Calculated properties

Calculations on Zn on C's site in 3C-SiC (space group F-43m) with HSE06 yield a zero-phonon line (ZPL) for electron capture at q = +2 of 1.29 eV, a Franck-Condon shift dFC for capture of an electron by a center of charge +2 of 0.46 eV, an average phonon energy ⟨ħω⟩ for electron trapping at a defect of charge +2 of 70 meV, a Huang–Rhys factor (lower bound) for electron capture in the +2 charge state of 6.6, a classical ΔEb for nonradiative electron capture at charge +2 of 0.37 eV and a vertical emission energy for radiative electron capture by the +2 state of 0.82 eV.
With rev-vdW-DF2, we obtain for CH2OH on tetragonal WSi2(112) with Si termination a smallest bond length between C of the adsorbate and Si of the surface of 1.93 Å, a r_max(C–H), adsorbate-internal bonds of 1.11 Å, an internal C-O bond length of the adsorbate of 1.42 Å and an internal O-H bond length of the adsorbate of 0.98 Å.